r²SCAN+U run on CaZnFe(AsO4)2(O2) (P-1) finished: rms displacement at 298 K (O, a) = 0.097 Å, rms displacement at 298 K (O, b) = 0.097 Å, rms displacement at 298 K (O, c) = 0.100 Å